Computed values

Formula	Symmetry	System	Theory	Result	measured
MnGe₄Te₂	P3̄m1	-	r2SCAN+rVV10	compression modulus 58 GPa	-
iron trialuminide	P4₂/mnm	-	r²SCAN	density ρ 3.73 g/cm^3; energy above the convex hull of competing phases 19 meV atom⁻¹; atomization energy per atom 4.07 eV per atom	FeAl3 (monoclinic, C2/m): density = 3.95 g/cm³
Zr₃HfMgY₂Li₂N₈	P1	-	r²SCAN	calculated bandgap 0.00 eV	-
ScCuLa₂O₆	P2₁/c	-	r2SCAN+U	max. atomic moment 1.01 μ_B; saturation magnetization 0.00 T; min(E_non-FM) − EFM -15 meV per magnetic atom	-
Hg2Zn3S5	C2	-	r2SCANh	static εr 12.1	-
Co₂CuTe₄	Fd3̄m	spin-orbit: if heavy	the Boltzmann equation for a metal (r2SCAN, scaled by Ziman's formula, with PBEsol's spin-orbit correction)	r2SCAN Ziman electron-phonon resistivity at 77 K, SOC-corrected where applicable 8.44 μΩ cm	-
GaSCl(112̄0) slab	P3m1	-	r2SCAN+rVV10	specific surface energy 0.48 J m-2	-
CuTlO	I4/m	-	r2SCAN+U	calculated smallest valence-to-conduction band separation at the same k-point 1.42 eV	-
NbNCl	Pmmn	-	r²SCAN	E_f -1.35 eV per atom	-
W₃B₂C₂	P6₃/mmc	-	r²SCAN	TDDFT reflectance at 58.4 nm 44.8 %; TDDFT reflectance at 30.4 nm 0.54 %; absorption length at 58.4 nm (TDDFT) 5.2 nm; absorption length at 30.4 nm (TDDFT) 18.7 nm	-
CdI2-type silicon disulfide	-	gap: HSE06, wavelength: 589, thickness: 500	r2SCAN with independent particles and HSE06's gap, at long wavelengths	static refractive index in the independent-particle approximation 2.62; IPA birefringence Δn(0) in the static limit 0.224	-
Be₃ZnSe₄	Pmm2	-	HSE	E_f -0.90 eV per atom	-